Computed values

trigonal BGa$_2$As$_2$Sb (#156) by SCAN → V/N 21 Å³/atom
Ba2Hg (I4/mmm) by r2SCAN → lowest zone-centre optic mode frequency (negative when imaginary) 53.61 cm-1
monoclinic SnH$_4$ (#15), at 2 GPa by rVV10 (remark: without LO-TO splitting) → highest Γ-point phonon frequency 1889 cm-1
hexagonal NbTe (#187) by LDA → lowest zone-centre optic mode frequency (negative when imaginary) 234.6 cm-1
tetragonal Ta$_2$MoGa (#123) by optB88-vdW → V/N 17 Å³/atom
hexagonal RbAgS (#194) by GAM → harmonic mean of the directional hole effective masses 0.261 m0, G$_{Hill}$ 15.72 GPa, E$_{VRH}$ 39.46 GPa, C$_{11}$ 62.52 GPa, C$_{12}$ 24.48 GPa
CaZrBi2 (R-3m) by r2SCAN → V/N 30 Å³/atom
trigonal BaMg$_2$N$_2$ (#164), at 12 GPa by r2SCAN → V/N 14 Å³/atom
tetragonal Hf$_3$Zr$_3$Rh$_4$Cu$_2$ (#139) by PBEsol → computed bandgap energy 0.0 eV
trigonal Ga$_3$AlN$_3$As (#156) by r2SCAN (remark: without LO-TO splitting) → highest Γ-point phonon frequency 649 cm-1
monoclinic Rb$_2$CaThSe$_4$ (#10) by PBEsol → average electronic part of the relative permittivity 5.122, directionally averaged long-wavelength refractive index 2.263
ZnWSe4 (C2/c) by r2SCAN+rVV10 → formation energy -0.3 eV per atom